HSEsol run on FeGe(OH)6 (space group P1, No. 1) finished: isotropic shear modulus = 57.7 GPa, isotropic Young's modulus = 144 GPa, isotropic Poisson's ratio = 0.243